Computed values

- Zr in P6_3/mmc, point defect Ta_{Zr}: DFT-r2SCAN (remark: not checked against measurements) dissolution energy of Ta, referenced to bulk Ta 0.72 eV
- CoSi2 in Fm-3m, point defect Mn_{i}: DFT-r2SCAN (remark: not checked against measurements) dissolution energy of Mn, referenced to bulk Mn -0.66 eV
- amorphous Si46N32C26H28 (SiCN:H, [H] = 21 at.%), one NO molecule, most favorable site in one cell, center to nearest glass atom 2.16 Å before insertion, shortest contact after insertion 2.21 Å for O–H: r2SCAN on r2SCAN+rVV10 geometries (remark: not checked against measurements; the glass is a bond-switching model; the search can miss sites where the gas takes an electron or reacts; for the intact gas, which may also react with the glass) gas insertion energy E_ins (w.r.t. the free gas, negative for binding) 0.15 eV
- amorphous SiO2 network, one CO2 molecule, most favorable site in one cell, center to nearest glass atom 2.8 Å before insertion, shortest contact after insertion 2.84 Å for C–O: r2SCAN on r2SCAN+rVV10 geometries (remark: not checked against measurements; a learned potential made the glass) gas insertion energy E_ins (w.r.t. the free gas, negative for binding) -0.16 eV
- TiN in Fm-3m, point defect Li_{Ti}, chemical potentials bounded by the elemental phases or spontaneous vacancy formation, competing compounds not considered: optB86b-vdW on r2SCAN geometries (remark: not checked against measurements) heat of solution of bulk lithium at the Ti-rich limit 0.50 eV, heat of solution of bulk lithium at the N-rich limit -2.01 eV
- Ti2N in P42/mnm, interstitial Ni: optB86b-vdW on r2SCAN geometries (remark: not checked against measurements) dissolution energy of Ni, referenced to bulk Ni 2.29 eV
- ordinary-density a-SiO2 from a bond-switching model, with one extra Al atom, charge state +1, EF at midgap, averaged over the lowest-energy site of each cell: PBEsol on r2SCAN geometries (remark: not checked against measurements; the glass is a bond-switching model) dissolution energy relative to bulk Al 1.11 eV, solution energy with a gas-phase Al atom as reference -2.70 eV
- an extra Al atom in hydrogenated amorphous silicon nitride (SiN:H) with 20% H, charge +1, Fermi level at mid-gap, mean over cells' lowest sites: DD-PBE0 on r2SCAN geometries (remark: not checked against measurements; the glass is a bond-switching model; the guest binds to a flaw of the glass in some cells) solution energy with a gas-phase Al atom as reference -4.23 eV